DFT results

## clean cobalt (0001) surface, ordered monolayer of the alkyne C12H5F17 (R-C≡CH → RCC* + ½ H2, R = 1H,1H,2H,2H-perfluorodecyl), packing density 3.81 molecules/nm², 2 per supercell
r2SCAN+rVV10 on rev-vdW-DF2 geometries results
remark: this kind of calculation missed its lab check; such changes were mostly too negative
Φ_coated − Φ_uncoated: 0.68 eV

## clean titanium (0001) surface, ordered monolayer of the carboxylic acid C7H6O2 (R-COOH → RCOO* + ½ H2, R = phenyl), packing density 3.37 molecules/nm², 1 per supercell
BEEF-vdW on rev-vdW-DF2 geometries results
remark: this kind of calculation missed its lab check; r2SCAN+rVV10's magnetism here may be an artefact; such changes were mostly too negative; a carboxylate has bent over, and binds through its carbon too; without spin, though the layer may be magnetic
Φ_coated − Φ_uncoated: -1.12 eV

## pristine (110) surface of rutile TiO2, ordered monolayer of the thiol C2H6S (R-SH → RS* + H*, R = ethyl, H* on a surface anion), packing density 2.61 molecules/nm², 1 per supercell
rev-vdW-DF2 results
remark: this kind of calculation missed its lab check; sensitive to the slab's thickness; such changes were mostly too negative; protons moved, so the layer isn't quite the equation's product
coating-induced work function change Δφ from the vacuum level shift under flat-band conditions: -1.45 eV

## clean ruthenium (10-10) surface, ordered monolayer of the thiol C8H18S (R-SH → RS* + ½ H2, R = octyl), packing density 4.36 molecules/nm², 1 per supercell
optB88-vdW on rev-vdW-DF2 geometries results
remark: this kind of calculation missed its lab check; such changes were mostly too negative; noisy by about 0.05 eV
Φ_coated − Φ_uncoated: -1.06 eV

## bare θ-TaN(0001), ending in Ta, ordered monolayer of the carboxylic acid C7H6O2 (R-COOH → RCOO* + ½ H2, R = phenyl), 4.48 molecules per nm², 2 per cell
optB88-vdW on rev-vdW-DF2 geometries results
remark: this kind of calculation missed its lab check; such changes were mostly too negative; noisy by about 0.05 eV; a carboxylate has bent over, and binds through its carbon too; a packing with broken molecules is lower, so the layer may not last
Φ_coated − Φ_uncoated: -1.62 eV

## unpassivated (010) face of β-Ga2O3, ordered monolayer of the sulfonic acid C6H6O3S (R-SO3H → RSO3* + H*, R = phenyl, H* on a surface anion), packing density 2.91 molecules/nm², 2 per supercell
rev-vdW-DF2 results
remark: this kind of calculation missed its lab check; such changes were mostly too negative
coating-induced work function change Δφ from the vacuum level shift under flat-band conditions: -0.85 eV

## pristine GaN(10-10), ordered monolayer of the thiol C2H6S (R-SH → RS* + H*, R = ethyl, H* on a surface anion), packing density 2.43 molecules/nm², 2 per supercell
r2SCAN+rVV10 on rev-vdW-DF2 geometries results
remark: this kind of calculation missed its lab check; such changes were mostly too negative
coating-induced work function change Δφ from the vacuum level shift under flat-band conditions: -0.72 eV

## bare wurtzite ZnO(10-10), ordered monolayer of the alcohol C8H18O (R-OH → RO* + H*, R = octyl, H* on a surface anion), packing density 2.98 molecules/nm², 1 per supercell
r2SCAN+rVV10 on rev-vdW-DF2 geometries results
remark: this kind of calculation missed its lab check; such changes were mostly too negative
coating-induced work function change Δφ from the vacuum level shift under flat-band conditions: -0.70 eV